{"compound": "ordered CaHf0.5Zr0.5Sb0.5P1.5", "space_group": "Pm", "method": "DFT-PBEsol", "DOS near E_F (about ±0.2 eV) [states/eV per atom]": 0.197}
{"compound": "CsSn2F5", "space_group": "I4/mmm", "method": "DFT-r2SCAN", "remark": "without LO-TO splitting", "highest Γ-point phonon frequency [1/cm]": 254}
{"compound": "BaGa2Ge2", "space_group": "I4/mmm", "method": "PET-OMat-S (machine-learned potential)", "wavenumber of the lowest-lying optical phonon at the Brillouin zone centre (negative if imaginary) [1/cm]": 69.04}
{"compound": "Ge2SnS2Te", "space_group": "P3m1", "method": "PET-MAD-S 1.6 (machine-learned potential)", "volume per atom [A^3/atom]": 25.2}
{"compound": "Au5Ag", "space_group": "P-62m", "system": "+1.5% shear strain between [0001] and [11-20]", "method": "EAM (force field)", "strain energy per atom [meV per atom]": 0.278, "τ [GPa]": 0.350}
{"compound": "Mo2Si3C5", "space_group": "R3m", "method": "optB88-vdW", "computed E_gap [eV]": 0.00}
{"compound": "Hf3SSe2Te3", "space_group": "P3m1", "system": "-4.5% biaxial strain in the (0001) plane, other dimensions held", "method": "r2SCAN+D3(BJ)", "mean distance to the closest neighbouring atom [Å]": 2.697, "minimum first-shell distance around Te [Å]": 2.824, "largest Te–ligand distance in the first coordination shell [Å]": 2.855}
{"compound": "hexagonal palladium silicide", "method": "BEEF-vdW", "DOS near E_F (about ±0.2 eV) [states/eV per atom]": 0.218}